Computed values

LAK + Landauer transport predicts that S at the Σ5 (310)[001] symmetric tilt grain boundary in bcc W (interstitial, 6.3 solute atoms per nm²) (remark: the same calculation in r2SCAN missed its lab check on pure metals' clean boundaries; the solute changed the boundary's structure; may not be converged) has an additional specific resistance due to the solute of 1.45 fΩ m², a specific resistance of 2.73 fΩ m², a ⟨R⟩, average electron reflection probability of 67.7 % and a Landauer G/A of 0.2477 ×10¹⁵ S/m². PBEsol + Landauer transport predicts that the Σ9 (221)[1-10] symmetric tilt grain boundary in fluorite CoSi2 with Ti at the Si site (boundary loaded with 0.79 solute atoms per nm²) (remark: the same calculation in r2SCAN missed its lab check on pure metals' clean boundaries; may not be converged) has an additional specific resistance due to the solute of 0.57 fΩ m², a specific resistance of 2.46 fΩ m², a ⟨R⟩, average electron reflection probability of 66.9 % and a Landauer G/A of 0.2716 ×10¹⁵ S/m².